amorphous SiO2 with 4.1 OH per nm², tetrakis(dimethylamido)hafnium adsorbed on a full inhibitor layer of CF3COOH (bound by CF3COOH + OH* → C2O2F3* + H2O; 3.4 per nm²), 1.45 nm² cell
functional: optB88-vdW//r2SCAN+rVV10
remark: not checked against measurements; one patch of a glass that a learned potential made; the slab has a lower form
non-dissociative adsorption energy (negative if bound): -0.82 eV

bare W(110), tetrakis(dimethylamido)hafnium adsorbed on a full inhibitor layer of HCOOH (bound by HCOOH → CHO2* + ½ H2; 7.4 per nm²), less one molecule per cell,, 1.48 nm² cell
functional: rev-vdW-DF2//r2SCAN+rVV10
remark: not checked against measurements; a better pose may have been missed
non-dissociative adsorption energy (negative if bound): -0.74 eV

a-Si3N4 slab terminated by NH2 (4.3 nm⁻²) and NH (4.3 nm⁻²), MoO2Cl2 adsorbed on a full inhibitor layer of CF3C2H4SH (bound by CF3C2H4SH + NH2* → C3H4SF3* + NH3; 3.4 per nm²), 1.16 nm² supercell
functional: ωB97M-V//r2SCAN+rVV10
remark: not checked against measurements; one patch of a glass that a learned potential made; the slab has a lower form
non-dissociative adsorption energy (negative if bound): -0.56 eV

bare Ru(0001), (dimethylamino)dimethyl(octyl)silane adsorbed, 1.57 nm² cell
functional: optB88-vdW//r2SCAN+rVV10
remark: not checked against measurements; crowded by its periodic images
non-dissociative adsorption energy (negative if bound): -2.05 eV